Simulation summary

The complex formed by hafnium replacing yttrium and nitrogen replacing oxygen in bixbyite Y2O3 (charge +1, spin 1/2, on the Y site with 6 O at a mean 2.28 Å, about C1 symmetry, nucleus: Y with 5 O at 2.24 to 2.33 Å and 1 N at 2.40 Å, 2.4 Å from the atom with the most spin) was studied in HSE06 (remark: the isotropic part lacks core polarization), where its principal ⁸⁹Y hyperfine value (smallest in size) equals 5.06 MHz, its principal ⁸⁹Y hyperfine value (middle in size) equals 5.98 MHz and its principal ⁸⁹Y hyperfine value (largest in size) equals 6.13 MHz.